First-principles data

When CuCo2F6 in P42/mnm is calculated with r²SCAN+U shifted to the HSE06 gap, the direct absorption edge (α = 1 μm⁻¹) is 3.61 eV, the calculated energy difference ΔE (absorption onset minus band gap) is 0.50 eV, the direct absorption edge (α = 10 μm⁻¹) is 3.87 eV, the direct-transition absorption coefficient α(589 nm) is 0.00 per μm and the ideal PCE at 0.5 μm absorber thickness (direct transitions only) is 1.1 %. When Na3Y2ScS6 in C2/m is calculated with r²SCAN shifted to the HSE06 gap, the direct absorption edge (α = 1 μm⁻¹) is 3.92 eV, the calculated energy difference ΔE (absorption onset minus band gap) is 0.84 eV, the direct absorption edge (α = 10 μm⁻¹) is 4.01 eV, the direct-transition absorption coefficient α(589 nm) is 0.00 per μm and the ideal PCE at 0.5 μm absorber thickness (direct transitions only) is 0.2 %. We ran r²SCAN shifted to the HSE06 gap on trigonal BaGeWO6 in P-31c and found that its direct absorption edge (α = 1 μm⁻¹) is 4.49 eV, its calculated energy difference ΔE (absorption onset minus band gap) is 0.65 eV, its direct absorption edge (α = 10 μm⁻¹) is 4.94 eV, its direct-transition absorption coefficient α(589 nm) is 0.00 per μm and its ideal PCE at 0.5 μm absorber thickness (direct transitions only) is 0.0 %. When orthorhombic NaH4I in Immm is calculated with r²SCAN+rVV10 shifted to the HSE06 gap, the direct absorption edge (α = 1 μm⁻¹) is 5.79 eV, the calculated energy difference ΔE (absorption onset minus band gap) is 0.21 eV, the direct absorption edge (α = 10 μm⁻¹) is 5.94 eV, the direct-transition absorption coefficient α(589 nm) is 0.00 per μm and the ideal PCE at 0.5 μm absorber thickness (direct transitions only) is 0.0 %. When orthorhombic Cs2Zn3Se4 in Ibam is calculated with r²SCAN+rVV10 shifted to the HSE06 gap, the direct absorption edge (α = 1 μm⁻¹) is 3.41 eV, the calculated energy difference ΔE (absorption onset minus band gap) is 0.03 eV, the direct absorption edge (α = 10 μm⁻¹) is 4.26 eV, the direct-transition absorption coefficient α(589 nm) is 0.00 per μm and the ideal PCE at 0.5 μm absorber thickness (direct transitions only) is 1.6 %. When CsLiPtCl6 in P312 is calculated with r²SCAN+rVV10 shifted to the HSE06 gap, the direct absorption edge (α = 1 μm⁻¹) is 3.54 eV, the calculated energy difference ΔE (absorption onset minus band gap) is 0.01 eV, the direct absorption edge (α = 10 μm⁻¹) is 3.66 eV, the direct-transition absorption coefficient α(589 nm) is 0.00 per μm and the ideal PCE at 0.5 μm absorber thickness (direct transitions only) is 1.1 %. When monoclinic C6H6AgNO4 in P2_1/c is calculated with r²SCAN+rVV10 shifted to the HSE06 gap, the direct absorption edge (α = 1 μm⁻¹) is 3.41 eV, the calculated energy difference ΔE (absorption onset minus band gap) is 0.27 eV, the direct absorption edge (α = 10 μm⁻¹) is 4.08 eV, the direct-transition absorption coefficient α(589 nm) is 0.00 per μm and the ideal PCE at 0.5 μm absorber thickness (direct transitions only) is 1.7 %. When monoclinic KNaCe2Br8 in P2/m is calculated with r²SCAN+U shifted to the HSE06 gap, the direct absorption edge (α = 1 μm⁻¹) is 5.83 eV, the calculated energy difference ΔE (absorption onset minus band gap) is 1.17 eV, the direct absorption edge (α = 10 μm⁻¹) is 6.76 eV, the direct-transition absorption coefficient α(589 nm) is 0.00 per μm and the ideal PCE at 0.5 μm absorber thickness (direct transitions only) is 0.0 %.